Q: What does PBEsol ΔSCF on HSE06 geometries give for a Si atom (bonded to 3 O at 1.63 to 1.64 Å and 1 Si at 2.33 Å; 1.3 Å from the defect's centre; 5.2 Å into the amorphous SiO2 from the interface) at an O vacancy (charge 0; 5.8 Å into the amorphous SiO2 from the interface) in a stack of orthorhombic Hf₀.₅Zr₀.₅O₂(100)/amorphous SiO₂ stack (remark: atoms' shifts narrowly missed their lab check; one small model of the interface; the alloy is an ordered stand-in; the frozen core made Si's shifts 12% too large in test molecules)?
A: The Si 2p BE shift vs. the same atom without the defect is -0.61 eV, the contribution of initial-state effects to the silicon 2p XPS shift compared with the same atom without the defect is -0.21 eV and the Si 2p chemical shift due to final-state effects, relative to the same atom in the defect-free system is -0.40 eV.

Task: estimate the rev-vdW-DF2 result for the band of the Si-O stretch of O bonded to Hf and Si (mixed with the antisymmetric Hf-O stretch of O bonded to Hf and Si; the lower in wavenumber of 2 such; one mode per cell) at the reacting site after the step (O)2HfCl2* + H2O → (O)2HfCl(OH)* + HCl (earlier: HfCl4 binds at O-H and loses Cl as HCl, then the grafted group loses Cl as HCl to another O-H) on amorphous SiO₂ with a surface OH density of 4.1 nm⁻² (A_cell = 1.5 nm²) (remark: one small patch, and a learned potential made the glass; the product may have lower forms).
Answer: mean bond distance of the stretching bonds 1.610 Å

Task: estimate the PBEsol on HSE06 geometries result for an O vacancy (charge 0; 5.5 Å into the amorphous ZrO2 from the interface; nearest its centre are Zr at 2.1 Å, Zr at 2.1 Å and Zr at 2.1 Å) in a stack of a-ZrO₂ on a-Al₂O₃ (remark: atoms' shifts narrowly missed their lab check; one small model of the interface).
Answer: change in initial-state O 1s binding energy caused by the defect at one atom 3.7 Å from its centre -0.03 eV and change in initial-state O 1s binding energy caused by the defect at one atom 3.8 Å from its centre -0.30 eV

Task: estimate the PBEsol on HSE06 geometries result for a Si_Zr-Oᵢ pair in monoclinic zirconia [P2₁/c] (charge +1, spin 1/2, about C1 symmetry, nucleus: O with 1 O at 1.32 Å, 1 Si at 1.85 Å and 1 Zr at 2.71 Å, part of the defect and with the most spin) (remark: the sign means little, as η is near 1).
Answer: eQV_zz/h at the ¹⁷O nucleus 10.6 MHz

Q: What does r2SCAN with HSE06 band edges give for the point defect Nᵢ in ordered Mg₀.₂₅Zn₀.₇₅Se [P-43m] (ordered alloy) (remark: a lower state may be missing; the host's gap may be too narrow)?
A: The E(+1/0) - E_VBM is 0.77 eV, the donor ionization energy (+1/0) is 1.87 eV, the acceptor ionization energy (0/−1) is 1.81 eV and the E_CBM - E(0/−1) is 0.82 eV.

Task: estimate the ωB97M-V//ωB97X-D3(BJ) result for the ligand redistribution MoHCl₃(g) + SiH₄(g) → MoH₂Cl₂(g) + SiH₃Cl(g).
Answer: Eckart transmission coefficient for the highest-energy transition state at 100 °C 1, Eckart transmission coefficient for the highest-energy transition state at 200 °C 1, Eckart transmission coefficient for the highest-energy transition state at 300 °C 1 and Eckart transmission coefficient for the highest-energy transition state at 400 °C 1

Task: estimate the LAK on r2SCAN geometries result for an O atom (bonded to 3 Ga; 2.49 Å from the defect) at an O vacancy holding two H (charge 0; as two H on metals; the missing O was bonded to 2 Ga and 1 Zn; nearest metals Ga at 1.7 Å, Ga at 2.0 Å, Zn at 2.4 Å, Zn at 3.0 Å and Zn at 3.3 Å) in amorphous Ga-Zn oxide (Ga:Zn = 1:1) (remark: such values missed their lab check; a learned potential made the glass).
Answer: C_Q (e²qQ/h) of ¹⁷O 5.78 MHz

Task: estimate the PBEsol ΔSCF on r2SCAN geometries result for an As_Ge-Si_Ge pair in tetragonal germanium dioxide (charge -1, atom: As with 6 O at 2.02 to 2.05 Å, part of the defect) (remark: such values missed their lab check).
Answer: As 3d core-level shift with respect to As_Ge in the +1 charge state -2.59 eV

Q: What does HSE06 on r2SCAN geometries give for a Ga atom (neighbours O at 1.82, 1.84, 1.86 and 1.86 Å; nearest metal Ga at 2.97 Å; 4.01 Å from the defect) at an O vacancy holding one H (charge 0; as H on metal; the missing O was bonded to 3 Ga; nearest metals Ga at 1.9 Å, Ga at 2.1 Å, Ga at 2.1 Å, Ga at 3.1 Å and Ga at 3.6 Å) in am-Ga₂O₃ (remark: a learned potential made the glass; this form is never the stable one in HSE06)?
A: The local s spin magnetization inside the PAW sphere is 0.008 electrons, the p-projected spin density integrated over the atomic PAW sphere is 0.007 electrons and the d spin density integrated over the atom's PAW sphere is 0.001 electrons.

Q: What does LAK on r2SCAN geometries give for an O atom (bonded to 1 In and 2 Ga; 3.32 Å from the defect) at an O vacancy (charge +2; the missing O was bonded to 1 In, 2 Ga and 1 Zn; nearest metals In at 2.2 Å, Ga at 2.3 Å, Ga at 2.3 Å, Zn at 2.4 Å and Ga at 3.2 Å) in a-InGaZnO (In:Ga:Zn = 1:2:1) (remark: such values missed their lab check; a learned potential made the glass; includes a lasting rearrangement of the glass; the sign means little, as η is near 1)?
A: The C_Q (e²qQ/h) of ¹⁷O is 3.56 MHz.

Q: What does HSE06 ΔSCF on r2SCAN+rVV10 geometries give for an S atom (in F4S, which has no bond to the surface; bonded to 4 F) of reacted SF6 (split into F4S (with no bond to the surface) and 2 × F (on Si)) on Si(100)-(2×1), with one F on each dimer atom (coverage 0.85 per nm²) (remark: its lab check passed, but had no case like this; other products may be lower; less sure, as electrons probably drifted into a level that the hole pulls down; a charge-transfer final state, so the main line may lie higher)?
A: The S 2p3/2 BE (vs. E_vac of the adsorbate-free surface, one-point calibration to experiment) is 176.12 eV.

Task: estimate the HSE06 on r2SCAN+rVV10 geometries result for polar o-HfO₂ co-doped on the cation sublattice with La (6.25%) and Nb (6.25%) (+2% biaxial strain relative to the polar phase's (001) plane, lowest-energy orientation for this phase, one Hf₂₈La₂Nb₂O₆₄ SQS cell) (remark: not checked against measurements).
Answer: total energy relative to the ferroelectric orthorhombic (Pca2_1) film -9.4 meV per formula unit

Q: What does r2SCAN give for an O atom (bonded to 4 In; 2.46 Å from the defect) at interstitial H (charge -1; as H on metal; nearest metals In at 1.8 Å, In at 2.3 Å, In at 2.5 Å, In at 3.1 Å and In at 3.1 Å) in amorphous indium zinc oxide with an atomic In:Zn ratio of 5:1 (remark: such values missed their lab check; a learned potential made the glass; usually not the lowest form at this charge; includes a lasting rearrangement of the glass)?
A: The C_Q (e²qQ/h) of ¹⁷O is 4.00 MHz and the quadrupole asymmetry parameter η is 0.41.

Task: estimate the HISS result for an O vacancy with added H near the interface of Si4O5N2 on Si(001) (0.6 Å into the amorphous Si4O5N2 from interface 1) (remark: one site in one model; not checked against measurements).
Answer: energy change on passivation, with atoms exchanged with H₂ molecules and the Fermi level at the centre of the silicon band gap (negative if energy is released) -1.04 eV

Task: estimate the r2SCAN-D4/SMD//B3LYP-D4 result for the wet-etch step in which aqueous HF₂⁻ breaks the Ta-O bond of the Ta₂O₅ cluster model TaO(OH)₂-OTaO(OH)₂ (4 additional explicit water molecules, 1 M etchant, alternative to the lowest pathway found, incoming group binds to the metal first) (remark: this method missed its lab check; rough, as a constrained structure stands in for a saddle; the metal has fewer neighbors than in many solids, so may react far more easily than its film; the metal may hold too few waters; ωB97M-V's barriers on metals are below measured ones; forms with a further bridge, which can be much lower, were left out).
Answer: Gibbs free energy barrier at 25 °C (largest rise from the reactants or any preceding minimum) 64.3 kJ mol⁻¹

Task: estimate the r2SCAN result for C on O's site next to a vacancy of O in monoclinic HfO2 [P21/c] (on the O site with 3 Hf neighbours at a mean 2.08 Å and the O site with 3 Hf neighbours at a mean 2.08 Å, net spin 1 μB at charge +3 and 0 μB at charge +2, in a metastable form at charge +2) (remark: it has rearranged away from the named sites; one charge is never the lowest (negative U)).
Answer: offset ΔQ of the potential energy curve minima for charge states +3 and +2 3.62 amu^½ Å and largest shift in atomic position between the relaxed +3 and +2 charge states 0.20 Å

Task: estimate the optB88-vdW//rev-vdW-DF2 result for Pt(PF₃)₂ on Pt(111) (remark: the same calculation in rev-vdW-DF2 missed its lab check; some starts fell apart, so it may be short-lived).
Answer: formation energy referenced to solid Pt and gas-phase HF, PH₃ and H₂ -5.63 eV

Task: estimate the rev-vdW-DF2 result for an antiparallel bilayer of GaSe-type InS midway between AbbA BaaB and AbbA CbbC stacking (sites lettered from the bottom, anions in capitals) (remark: not checked against measurements).
Answer: ΔE w.r.t. AbbA BaaB stacking 17.50 meV per unit cell and interlayer distance between facing atomic planes 3.078 Å

Task: estimate the r2SCAN with HSE06 band edges result for As on O's site in rhombohedral BaTiO3 [R3m] (remark: a further charge may be stable; this method missed its lab check).
Answer: most positive stable charge 7 e

Task: estimate the LC-ωPBE-D3(BJ)/SMD//B3LYP-D4 result for aqueous H₂SO₅ oxidation of the Si–H bond in the SiGe model cluster Si(GeH₃)₃–H (concerted oxidation pathway, 3 extra explicit waters, 1 mol L⁻¹ pre-associated etchant) (remark: this method missed its lab check; the change with temperature is unreliable; B3LYP-D4 and ωB97M-V disagree, so the saddle may be misplaced).
Answer: decadic logarithm of the Eyring–Polanyi rate per bond in s⁻¹ at 80 °C with the pre-formed etchant complex at 1 mol dm⁻³ -10.9 and decadic logarithm of the Eyring–Polanyi rate per bond in s⁻¹ at 130 °C with the pre-formed etchant complex at 1 mol dm⁻³ -9.1

Q: What does ωB97M-V/SMD//B3LYP-D4 give for the second transition state in the aqueous cleavage of the Si-H bond of Si(SiH3)3-H (a cluster model of silicon) by OH⁻ (6 further explicit waters, etchant at 1 mol/L, associative path; at this point: Si-H breaks and H transfer)?
A: The Si–H(leaving group) Wiberg bond index is 0.09, the central Si atomic charge (IAO) is 0.52 e and the IAO partial charge of the leaving hydrogen atom is -0.41 e.

Task: estimate the HSE06 result for a regular Si atom (as a self-trapping site) near the interface of SiO2 on the polar faces of 4H-SiC (model 3) (2.6 Å into the amorphous SiO2 from interface 1, the Si face, (0001), of 4H-SiC against SiO2, at a site bonded to 4 O) (remark: one site in one model; shallow levels aren't counted).
Answer: stable charge state q for all Fermi levels in the 4H-SiC gap 0.00 e

Task: estimate the PBEsol result for the band of the antisymmetric deformation of CH3 bonded to Si (6 modes per cell) at the reacting site before the step Cl* + SiMe3* → SiMe3Cl (earlier: SiMe3Cl dissociates at its bond to Cl) on adsorbate-free Ir(111) (A_cell = 1.0 nm²) (remark: such values missed their lab check in r2SCAN+rVV10).
Answer: harmonic vibrational frequency (intensity-weighted average) 1360 1/cm

Task: estimate the r2SCAN result for diffusion of the interstitial N along the (114)[1-10] symmetric tilt grain boundary in C11b MoSi2 (remark: not checked against measurements).
Answer: ΔE_m ([1-10]) 1.88 eV, ΔE_m ([22-1]) 1.88 eV, lowest activation energy for migration along the boundary minus that in the bulk 0.92 eV and migration barrier in the easiest direction minus the bulk's, plus the segregation energy -1.66 eV

Task: estimate the PBEsol result for diffusion of N along a Σ9 (114)[1-10] symmetrical tilt grain boundary in body-centred cubic Ta (remark: the same calculation in r2SCAN missed its lab check).
Answer: energy of substitutional N relative to the lowest-energy N configuration there 1.38 eV and energy of N in the interstitial position above its ground-state configuration there 0.00 eV

Q: What does ωB97X-D3(BJ) give for the gas-phase protolysis Pt(CH3)CpF2 + HF → PtCpF3 + CH4?
A: The length of the new platinum–fluorine bond in the first reaction product is 1.94 Å, the Pt–F Mayer bond order in the first product (new bond) is 0.71, the Hirshfeld charge of Pt in the first product is 0.67 e, the r(H–C) for the bond formed in the second product is 1.10 Å and the second-product Mayer bond order for the newly created H–C bond is 1.00.

Task: estimate the r2SCAN with HSE06 band edges result for the point defect Cu_Al in ordered In₀.₅Al₀.₅P [P-4m2] (remark: not converged with the cell's size; less sure for a partly filled d or f shell; this method missed its lab check).
Answer: acceptor ionization energy (0/−1) 0.54 eV and E_CBM - E(0/−1) 1.73 eV

Task: estimate the rev-vdW-DF2 result for the band of the Ru-O stretch of O bonded to C and Ru (2 modes per cell) at the reacting site before the step W(CO)5* → W(CO)4* + CO* (earlier: W(CO)6 dissociates at its bond to CO) on adsorbate-free Ru(0001) (A_cell = 1.0 nm²).
Answer: mean bond distance of the stretching bonds 2.202 Å

Q: What does r2SCAN give for the point defect Re_Cd in cadmium telluride (in the q = +1 charge state)?
A: The average Bader charge of 4 Te atoms 2.6 Å from the defect center is -0.44 e and the average Bader charge of 11 Cd atoms 4.6 Å from the defect center is 0.58 e.

Task: estimate the PBE0-D3(BJ)/SMD//B3LYP-D4 result for HF-mediated scission of the B–N bond in B(NH₂)₂–NHB(NH₂)₂ in water (boron nitride cluster model) (3 additional explicit H₂O, etchant at 1 mol L⁻¹, associative reaction path) (remark: this method missed its lab check; probably overstates the barrier, as another protonated group would leave first).
Answer: Gibbs free energy barrier at 25 °C (largest rise from the reactants or any preceding minimum) 42.2 kJ mol⁻¹ and common logarithm of the transition-state theory (TST) rate per bond per second in 1 molar etchant at 25 °C 5.4

Q: What does harmonic transition-state theory on optB88-vdW//rev-vdW-DF2 give for Br transfer to the surface (TaBr₅* → TaBr₄* + Br*) on the Si-terminated TaSi₂(10-12) slab with a preadsorbed I layer of 6.5 atoms nm⁻² (lateral cell area: 1.53 nm²) (remark: the same calculation in rev-vdW-DF2 missed its lab check on clean surfaces' barriers; the surface itself rearranges; the layer rearranges into a higher form than its reference, and a lower one may exist; the search may have missed a lower arrangement of the layer; only an estimate, as no saddle converged; may be too fast, as any rise to the separated fragments isn't counted)?
A: The base-10 logarithm of the reaction probability per incident gas molecule at 300 °C, if not blocked by the layer is -12.4.

Q: What does rev-vdW-DF2//r2SCAN+rVV10 give for HCOOH on mono-Cl-terminated Ge(100)-(2×1), both dimer atoms carrying one Cl each (adsorbed as the whole molecule, 0.78 per square nanometre) (remark: not checked against measurements)?
A: The adsorbate binding energy E_b (more negative = stronger binding) is -0.44 eV.